- D022 NbAl3 (space group I4/mmm): rSCAN mean density of states in a window of roughly ±0.2 eV centred on E_F 0.154 states/eV per atom, avg. Fermi velocity v_F 2.999 10⁵ m/s
- O6 Os1 Sr2 Ti1 (space group Fm-3m, cubic): optB86b-vdW mean density of states in a window of roughly ±0.2 eV centred on E_F 0.518 states/eV per atom
- Ba2 Mo1 Nb1 O6 (space group Fm-3m, cubic), under 10 GPa: vdW-DF2 (remark: not the ground state) mean density of states in a window of roughly ±0.2 eV centred on E_F 0.365 states/eV per atom, DOS spin polarization near E_F 16.08 %
- Ni3 Pd1 Pt4 (space group I4/mmm, tetragonal), biaxially strained by +0.5% in the (110) plane: PBEsol mean density of states in a window of roughly ±0.2 eV centred on E_F 1.527 states/eV per atom, DOS spin polarization near E_F -33.48 %, largest local magnetic moment (spin contribution) 0.741 μB, strain-induced change in total energy 0.786 meV per atom, mean in-plane stress σ_∥ (positive = tensile) 1.929 GPa
- Hf2 O1 (space group P-3m1, trigonal): r2SCAN mean density of states in a window of roughly ±0.2 eV centred on E_F 0.213 states/eV per atom, avg. Fermi velocity v_F 7.140 10⁵ m/s
- rock-salt niobium(IV) carbide (space group Fm-3m, cubic): PBEsol mean density of states in a window of roughly ±0.2 eV centred on E_F 0.357 states/eV per atom, avg. Fermi velocity v_F 8.203 10⁵ m/s
- MgMnRh2 (space group Fm-3m), on the lattice of MgTaRh2: HSE06 mean density of states in a window of roughly ±0.2 eV centred on E_F 0.442 states/eV per atom, DOS spin polarization near E_F 15.47 %, largest local magnetic moment (spin contribution) 4.288 μB
- Rb2TlAuH6 (space group Fm-3m): PBEsol mean density of states in a window of roughly ±0.2 eV centred on E_F 0.182 states/eV per atom, Voigt–Reuss–Hill shear modulus 20.56 GPa, aggregate Young's modulus Y (VRH) 49.08 GPa, ν_H 0.194, longitudinal wave velocity of the polycrystalline aggregate 2.904 km/s, aggregate shear-wave velocity V_S 1.790 km/s
- Co5 Cr1 (space group P4/mmm, tetragonal): optB88-vdW mean density of states in a window of roughly ±0.2 eV centred on E_F 1.391 states/eV per atom, DOS spin polarization near E_F -28.83 %, largest local magnetic moment (spin contribution) 1.513 μB
- Ta2Zn2C (space group R-3m): BEEF-vdW mean density of states in a window of roughly ±0.2 eV centred on E_F 0.413 states/eV per atom
- Au1 Ru1 Zr4 (space group P4/mmm, tetragonal): r2SCAN mean density of states in a window of roughly ±0.2 eV centred on E_F 0.543 states/eV per atom
- Sr5Ag (space group P4/mmm), +2% biaxial strain in the (100) plane, other dimensions held: LDA mean density of states in a window of roughly ±0.2 eV centred on E_F 0.761 states/eV per atom, mean in-plane stress σ_∥ (positive = tensile) 1.172 GPa
- Ba2 Ca2 Li1 Zn1 (space group Amm2, orthorhombic): PBEsol mean density of states in a window of roughly ±0.2 eV centred on E_F 1.042 states/eV per atom
- CrPt6Tl (space group P4/mmm): PBEsol+SOC mean density of states in a window of roughly ±0.2 eV centred on E_F 1.038 states/eV per atom, largest local magnetic moment (spin contribution) 2.389 μB, maximum on-site orbital magnetic moment (absolute value) 0.143 μB
- Fe1 Ni1 Se1 (space group P-3m1, trigonal): r2SCAN+D3(BJ)+SOC mean density of states in a window of roughly ±0.2 eV centred on E_F 0.567 states/eV per atom, largest local magnetic moment (spin contribution) 2.947 μB, maximum on-site orbital magnetic moment (absolute value) 0.043 μB
- C3 Mo1 Si1 V1 (space group P3m1, trigonal): HSE06 mean density of states in a window of roughly ±0.2 eV centred on E_F 0.313 states/eV per atom